{"compound": "amorphous Ni60Nb40 with one Nb atom replaced by In", "system": "averaged over the different sites", "method": "PBEsol on r2SCAN geometries", "remark": "not checked against measurements; a learned potential made the glass; only 2 sites gave a value; sites were chosen for an easy hop of the host's atom", "attractive interaction energy with a neighbouring Nb vacancy (negative if repulsive) [eV]": 0.06, "energy barrier for hopping into an adjacent Nb vacancy [eV]": 0.44}
{"compound": "Be on Nb's site in amorphous NbN", "system": "mean over sites", "method": "RPBE on r2SCAN geometries", "remark": "not checked against measurements; a learned potential made the glass; some hops differ from the host atom's; only 1 site gave a value; sites were chosen for an easy hop of the host's atom", "attractive interaction energy with a neighbouring Nb vacancy (negative if repulsive) [eV]": -0.48, "relative activation energy for vacancy hopping vs Nb (barrier difference less binding) [eV]": -1.16}